{"compound": "gas-phase reaction PH3 + HF → PH2F + H2", "method": "ωB97M(2)//PBE0-D3(BJ)", "reaction enthalpy at 298 K [kJ/mol]": 13.0}
{"compound": "diamond cubic Si", "space_group": "Fd-3m", "system": "Ni_Si, charge -2, spin 1, about C3v symmetry, nucleus: Si with 4 Si at 2.36 Å, 5.9 Å from the atom with the most spin, mean of 6 alike", "method": "DD-PBE0 on HSE06 geometries", "∫(ρ↑ − ρ↓) dV over the atom's Voronoi cell [electrons]": 0.027}
{"compound": "free-standing (111) slab of polar orthorhombic (Pca21) ZrO₂ with 5 cation layers", "system": "polar axis c, with 1 H2O taken up on each face and 1 × (H⁺ taken off on the positive face and H⁺ added on the negative face) per 46 Å² cell", "method": "PBEsol on r2SCAN+rVV10 geometries", "remark": "not checked against measurements; sensitive to the arrangement of H", "vacuum level difference between the polar faces (positive minus negative) [eV]": 0.04}
{"compound": "surface step Rh(CH₂CHCH₂)* + H* → Rh* + CH₃CHCH₂* on RhAl(110) terminated by both Al and Rh", "method": "rev-vdW-DF2", "remark": "this method missed its lab check; the saddle is only one stage's, and another may be higher; DFT didn't follow the whole path", "E_act vs. separately adsorbed reactants [eV]": 0.71}
{"compound": "MeOH adsorbed on bare monoclinic WO3(001)", "system": "coverage 0.92 per nm², intact", "method": "r2SCAN+rVV10", "length of the shortest adsorbate-to-surface O-W bond [Å]": 2.27, "shortest hydrogen-to-acceptor distance, O-H···O, with the H from the adsorbate [Å]": 1.85, "largest change in d(C–O) from the free to the adsorbed molecule [Å]": 0.023, "largest change in d(O–H) from the free to the adsorbed molecule [Å]": 0.017, "largest change in d(C–H) from the free to the adsorbed molecule [Å]": -0.007}
{"compound": "LuB₂C₂", "space_group": "P4/mbm", "system": "r2SCAN structure", "method": "PBEsol + Boltzmann transport with a constant mean free path", "remark": "the same calculation in r2SCAN missed its lab check", "apparent Hall density at T = 295 K based on the magnitude of the average RH [×10²² cm⁻³]": 2.38, "μ_Hall/ℓ (T = 295 K, MFP ℓ in nm) [cm²/Vs]": 1.75}
{"compound": "gas-phase ion-pair formation e⁻ + Mg(OMe)2 → Mg(OMe)⁺ + OCH3⁻ + e⁻", "method": "PBE0-D3(BJ)//ωB97X-D3(BJ)", "remark": "not checked against measurements", "0 K thermochemical threshold energy [eV]": 9.87}
{"compound": "gas-phase dissociation dmp⁺ (rearranged) → (CH3)2NCH2CHCH2 + H⁺", "system": "parent molecule: 3-dimethylaminopropyl radical", "method": "ωB97M-V//ωB97X-D3(BJ)", "remark": "not checked against measurements", "ΔE of dissociation at 0 K [eV]": 9.92}
{"compound": "bare Mo(110)", "system": "reaction Mo(CO)6 → Mo(CO)5* + CO* at a full inhibitor layer of butylamine (bound by BuNH2 → C4H10N* + ½ H2; 5.9 per nm²), 1.54 nm² cell, gas at 10 Pa", "method": "transition-state theory on rev-vdW-DF2//r2SCAN+rVV10", "remark": "not checked against measurements; from a constrained structure, not a true saddle; the inhibitors move aside, over an unknown barrier; the top may be a constrained point on the way into the layer; with estimated vibrations", "Arrhenius activation energy at 250 °C, relative to the adsorbed state [eV]": 3.56, "log10 of the forward rate constant from the adsorbed state (s⁻¹) at 250 °C": -24.9, "log10 of the reaction probability per surface collision at 250 °C": -39.5}
{"compound": "MoOBr₂(ads) → MoOBr(ads) + Br(ads) on Si-terminated Mo₃Si(110)", "method": "harmonic transition-state theory on r2SCAN+rVV10//rev-vdW-DF2", "remark": "the same calculation in rev-vdW-DF2 missed its lab check on barriers", "log10 of the forward rate coefficient in s⁻¹ at 200 °C": 10.5, "log10 of the forward rate coefficient in s⁻¹ at 300 °C": 10.9, "log10 of the forward rate coefficient in s⁻¹ at 400 °C": 11.2, "log₁₀(k_−1/s⁻¹), reverse step, per site with θ = 1 for each reacting adsorbate, T = 300 °C": 11.3}
{"compound": "Ru", "space_group": "P63/mmc", "system": "in compression along [2-1-10], other stresses relaxed", "method": "RPBE", "compressive true stress σ_true at 12% compressive strain [GPa]": 88.7}
{"compound": "amorphous indium-gallium oxide (1:2 In:Ga)", "system": "In atom (neighbours O at 2.08, 2.10, 2.11, 2.14 and 2.25 Å; nearest metal Ga at 2.98 Å; 4.78 Å from the defect) at an O vacancy holding two H (charge +1; as H2; the missing O was bonded to 4 Ga; nearest metals Ga at 1.9 Å, Ga at 2.2 Å, Ga at 2.3 Å, Ga at 2.3 Å and Ga at 3.3 Å)", "method": "r²SCAN", "remark": "a learned potential made the glass; this form is never the stable one in HSE06", "local s spin magnetization inside the PAW sphere [electrons]": 0.004, "p-electron spin moment of the atom within its PAW sphere [electrons]": 0.002, "spin-up minus spin-down d occupation in the atom's PAW sphere [electrons]": 0.001}
{"compound": "alpha-quartz SiO₂", "space_group": "P3₂21", "system": "Au_Si, charge +1, spin 1, about C1 symmetry, nucleus: O with 2 Si at 1.60 to 1.62 Å, 4.21 Å from the atom with the most spin", "method": "HSE", "smallest-magnitude principal value of the ¹⁷O hyperfine tensor [MHz]": 3.47, "¹⁷O A-tensor eigenvalue of intermediate magnitude [MHz]": 3.62, "oxygen-17 hyperfine interaction tensor eigenvalue farthest from zero [MHz]": -8.16, "core spin-polarisation contribution to A_iso(¹⁷O) [MHz]": 3.22}
{"compound": "wurtzite GaN alloyed with B at 16.7% of the cation sites", "system": "(0001) film at +1% biaxial strain, one quasi-random Ga40B8N48 cell, single domain", "method": "r2SCAN+rVV10", "remark": "not checked against measurements; linear only in small strains", "e31 [C/m²]": 0.07, "e15 [C/m²]": -0.08, "thin-film piezoelectric stress constant e31,f (clamped) [C/m²]": 0.54}
{"compound": "wurtzite GaN alloyed with Yb at 4.17% of the cation sites", "system": "stress-free, one quasi-random Ga46Yb2N48 cell", "method": "HSE", "remark": "the same calculation in r2SCAN+rVV10 missed its lab check", "εxx^∞ (x ⊥ c)": 5.15, "ε∞ parallel to c": 5.28}
{"compound": "reaction Ir(acac)3(g) + 69/4 O2(g) → Ir(s) + 15 CO2(g) + 21/2 H2O(g)", "system": "acac: acetylacetonate", "method": "RPBE//rev-vdW-DF2", "remark": "this method missed its lab check, putting depositions too far uphill", "reaction energy (electronic) [eV]": -71.38, "Gibbs free energy of reaction at 200 °C and 1 bar partial pressure of each gas [eV]": -75.85, "Gibbs free energy of reaction at 300 °C and 1 bar partial pressure of each gas [eV]": -76.82, "Gibbs free energy of reaction at 400 °C and 1 bar partial pressure of each gas [eV]": -77.80}
{"compound": "non-crystalline Ga₂O₃", "system": "O atom (neighbours Ga at 1.83 Å (which has 4 O), Ga at 1.90 Å (5 O), Ga at 1.99 Å (5 O)), defect-free, quenched sample 2, 1 eV broadening, energy scale calibrated to ZnO's measured peak", "method": "r2SCAN with half a core hole", "remark": "such values missed their lab check; a learned potential made the glass", "O K-edge absorption onset at a cross section of 0.25 Mb [eV]": 532.69, "normalized first moment of the O K-edge XAS spectrum over 528–548 eV [eV]": 539.51, "O K-edge XANES peak energy (peak 1 of 3) [eV]": 534.7, "absorption peak position E_peak at the O K edge (peak 2 of 3) [eV]": 540.3, "hν at O K-edge XAS peak 3 of 3 [eV]": 545.6}
{"compound": "gas-phase electron–SbHBr₂ collision process yielding the SbBr₂⁺ fragment ion, a neutral H atom and 2 free electrons", "method": "B2GP-PLYP-D3(BJ)//ωB97X-D3(BJ)", "remark": "not checked against measurements", "0 K thermochemical threshold energy [eV]": 10.52}
{"compound": "Ru6 cluster adsorbed on clean TaC(100)", "system": "unreacted with the surface", "method": "r2SCAN+rVV10", "remark": "this method missed its lab check; a larger cell may hold a lower, longer shape", "energy of the heaped or upright form less the flat-lying form [eV]": 0.12}
{"compound": "amorphous InGaZnO4", "system": "O atom (bonded to 1 In, 1 Ga and 2 Zn; 3.84 Å from the defect) at interstitial H (charge -1; as a hydroxyl; nearest metals Zn at 2.5 Å, Zn at 2.5 Å, Ga at 2.7 Å, In at 2.9 Å and Ga at 3.0 Å)", "method": "HSE06 on r2SCAN geometries", "remark": "such values missed their lab check; a learned potential made the glass; it may ionize in a larger cell; metals trap two of the electrons, and in HSE06 such forms are almost never as stable as charge +1", "C_Q (e²qQ/h) of ¹⁷O [MHz]": -2.53}
{"compound": "orthorhombic GeSe", "system": "Hf_Ge, with the pure elements as reservoirs", "method": "HSE", "remark": "a hybrid suits this metal reservoir poorly; not checked against measurements", "defect formation energy E^f for a mid-gap Fermi level [eV]": -1.13, "q minimizing the formation energy E_f(q) at EF = Eg/2 above the VBM [e]": 2, "energy of formation for net charge +2 with the electron chemical potential at the VBM [eV]": -2.50, "energy of formation for net charge +1 with the electron chemical potential at the VBM [eV]": -1.69, "energy of formation for net charge 0 with the electron chemical potential at the VBM [eV]": -0.53}
{"compound": "2H-MoS₂", "system": "Bᵢ", "method": "r2SCAN+rVV10 with HSE06 band edges", "remark": "a lower state may be missing", "(+1/−1) transition level above the valence band [eV]": 0.68, "(+1/−1) transition level below the conduction band [eV]": 0.80}
{"compound": "monoclinic HfO₂", "space_group": "P2₁/c", "system": "W_Hf, in its lowest form at each charge", "method": "r²SCAN", "remark": "the supercell may bias an open shell's anisotropy; not checked against measurements", "dE_f/dε for biaxial strain in the (001) plane, tension positive, q = 0 [meV/%]": 35, "strain derivative of the defect formation energy under uniaxial tension along [100], charge state 0 [meV/%]": 5}
{"compound": "AlMe3 adsorbed on amorphous Si3N4 with 4.3 F and 4.3 NH per nm²", "system": "coverage 0.86 per nm², intact", "method": "rev-vdW-DF2//r2SCAN+rVV10", "remark": "not checked against measurements; one small patch, and a learned potential made the glass; counts from the monomer, though the vapour can be largely dimers; the surface is metastable, as it has a lower form", "energy of adsorption, negative when adsorption is favorable [eV]": -0.92}
{"compound": "GeO2", "space_group": "P42/mnm", "system": "slip by [100] on (001), between atomic planes 1.44 Å apart", "method": "r²SCAN", "remark": "not checked against measurements; the crystal came apart on this path, so it's no barrier to slip", "unstable stacking fault energy γ_usf with in-plane relaxation also allowed [mJ/m²]": 4774, "u_max/u_slip on the γ-line, relaxed both normal to the plane and sideways": 0.5}
{"compound": "Zn₂SnO₄", "space_group": "P4₁22", "system": "In_Zn, on the 4a site with 6 O neighbours at a mean 2.13 Å", "method": "DD-RSH-CAM", "remark": "a further charge may be stable; this method missed its lab check", "max. stable charge state q [e]": 1, "lower end of the stable charge-state range [e]": 0.00}
{"compound": "clean AlAs(110)", "system": "band of the skeletal bend at C bonded to As and three C (mixed with the rock of CH3 bonded to C; the 3rd highest in wavenumber of 3 such; 2 modes per cell) at the reacting site after the step AsH2C(CH3)3(g) → AsHC(CH3)3* + H* (at two bonded surface atoms (bare Al and bare As)), 1.4 nm² cell", "method": "GGA-PBEsol", "remark": "not checked against measurements; the product may have lower forms", "IIR per cell (E ⊥ surface) [km/mol]": 0.3}
{"compound": "O*-assisted conversion of Cu(acac)2* to Cu(CH₃C(O)CHC(CH₂)O)(acac)* + OH* on Cu(111)", "system": "acac: acetylacetonate", "method": "harmonic transition-state theory on r2SCAN+rVV10//rev-vdW-DF2", "remark": "the same calculation in rev-vdW-DF2 missed its lab check on barriers; the barrier may be too low, as DFT didn't follow the whole path; a lower minimum lies just before the saddle", "lg(kf/s⁻¹) at 200 °C, site-normalised, unit coverages": 9.3, "lg(kf/s⁻¹) at 300 °C, site-normalised, unit coverages": 9.7, "lg(kf/s⁻¹) at 400 °C, site-normalised, unit coverages": 10.1}
{"compound": "conversion of adsorbed Al(C₂H₅)₂ and adsorbed Ta(CH₃)₃Cl₂ into adsorbed Al(C₂H₅)₂Cl and adsorbed Ta(CH₃)₃Cl on Al-terminated Al₃Ta(110)", "method": "harmonic transition-state theory on optB88-vdW//rev-vdW-DF2", "remark": "the same calculation in rev-vdW-DF2 missed its lab check on barriers", "log₁₀(k_−1/s⁻¹), reverse step, per site with θ = 1 for each reacting adsorbate, T = 300 °C": -1.5}
{"compound": "2H-WSe₂", "system": "Bᵢ, with the pure elements as reservoirs", "method": "r2SCAN+rVV10 with HSE06 band edges", "remark": "a lower state may be missing; not checked against measurements", "defect formation energy E^f for a mid-gap Fermi level [eV]": 3.05, "q minimizing the formation energy E_f(q) at EF = Eg/2 above the VBM [e]": 0.00}
{"compound": "reaction Ta((CH3)3CNH)N* → Ta((CH3)3CN)N* + H* on N-terminated ε-TaN(10-11)", "method": "optB88-vdW//rev-vdW-DF2", "remark": "the same calculation in rev-vdW-DF2 missed its lab check; the barrier may be too low, as DFT didn't follow the whole path", "reaction barrier measured from the adsorbed reactant [eV]": 0.93}
{"compound": "SiFI* → SiI* + F* on Ru/Si-terminated RuSi(110) with the CsCl structure", "method": "rev-vdW-DF2", "remark": "not checked against measurements", "energy change of the surface reaction, each species adsorbed on its own [eV]": 0.64}